Simulation summary

formula, theory, result, lab value
α-Sr₂CrO₄, LDA, N(E) within ~0.2 eV of EF 0.373 states/eV per atom; electron spin polarization in an energy window around EF 87.34 %; maximum site-projected spin moment 1.563 Bohr magnetons, -
FeSi-type cobalt monosilicide, LDA, formation enthalpy -0.75 eV atom⁻¹, formation enthalpy = -100.4 kJ/mol (298 K)